Computed values

alpha-Al2O3, Ni interstitial (Ni_i), charge -1, spin 1/2, about C1 symmetry, nucleus: Al with 6 O at 1.91 to 2.01 Å and 1 Ni at 2.22 Å, 2.22 Å from the atom with the most spin by r²SCAN on HSE06 geometries (remark: this charge is never the stable one; the isotropic part lacks core polarization) -> ²⁷Al isotropic hyperfine coupling constant 174 MHz, axial part b of the aluminum-27 hyperfine interaction (A∥ = A_iso + 2b) 7.77 MHz
wurtzite AlN, Al vacancy next to substitutional Be on the Al site (VAl–BeAl), charge -1, spin 3/2, about Cs symmetry, nucleus: Al with 4 N at 1.85 to 1.90 Å, 3.79 Å from the atom with the most spin, mean of 2 alike by HSE (remark: a state with opposed spins is lower; the ground state is unsure; the isotropic part lacks core polarization) -> ²⁷Al isotropic hyperfine coupling constant -7.34 MHz, axial part b of the aluminum-27 hyperfine interaction (A∥ = A_iso + 2b) 0.45 MHz